Computed values

## amorphous InGaZnO_x (In/Ga/Zn molar ratio 3/2/1), O atom (bonded to 1 In and 2 Ga; 2.93 Å from the defect) at interstitial H (charge +1; as a hydroxyl; nearest metals Ga at 2.5 Å, In at 2.6 Å, In at 2.8 Å, In at 3.1 Å and In at 3.3 Å)
r2SCAN meta-GGA results
remark: such values missed their lab check; a learned potential made the glass
quadrupole coupling C_Q of ¹⁷O: 3.69 MHz
field-gradient asymmetry η: 0.11

## amorphous gallium zinc oxide with an atomic Ga:Zn ratio of 5:1, O atom (bonded to 3 Ga; 2.97 Å from the defect) at an O vacancy holding one H (charge +1; as H on metal; the missing O was bonded to 3 Ga; nearest metals Ga at 1.9 Å, Ga at 2.0 Å, Ga at 2.3 Å, Ga at 3.4 Å and Ga at 3.4 Å)
r2SCAN meta-GGA results
remark: such values missed their lab check; a learned potential made the glass
quadrupole coupling C_Q of ¹⁷O: 3.67 MHz
field-gradient asymmetry η: 0.78

## amorphous InGaZnO_x (In/Ga/Zn molar ratio 1/4/1), O atom (bonded to 2 Ga and 2 Zn; to 3 Ga without the defect; 1.74 Å from the defect) at an O vacancy (charge +2; the missing O was bonded to 1 In, 1 Ga and 1 Zn; nearest metals Ga at 2.0 Å, Zn at 2.3 Å, In at 2.8 Å, Ga at 3.1 Å and Zn at 3.1 Å)
LAK on r2SCAN geometries results
remark: such values missed their lab check; a learned potential made the glass; includes a lasting rearrangement of the glass; the sign means little, as η is near 1
quadrupole coupling C_Q of ¹⁷O: 2.76 MHz

## amorphous InGaZnO_x (In/Ga/Zn molar ratio 2/3/1), O atom (bonded to 2 In and 1 Zn; 3.01 Å from the defect) at an O vacancy holding one H (charge +1; as H on metal; the missing O was bonded to 1 In, 2 Ga and 1 Zn; nearest metals Ga at 1.8 Å, Zn at 2.2 Å, In at 2.4 Å, Ga at 3.1 Å and Zn at 3.5 Å)
HSE06 on r2SCAN geometries results
remark: such values missed their lab check; a learned potential made the glass; includes a lasting rearrangement of the glass
quadrupole coupling C_Q of ¹⁷O: 5.50 MHz

## amorphous Ga-Zn oxide (Ga:Zn = 2:1), O atom (bonded to 2 Ga and 1 Zn; 2.90 Å from the defect) at interstitial H (charge -1; as H on metal; nearest metals Ga at 1.5 Å, Zn at 2.2 Å, Ga at 2.7 Å, Ga at 3.2 Å and Zn at 3.7 Å)
r2SCAN meta-GGA results
remark: such values missed their lab check; a learned potential made the glass; usually not the lowest form at this charge
quadrupole coupling C_Q of ¹⁷O: 4.71 MHz
field-gradient asymmetry η: 0.54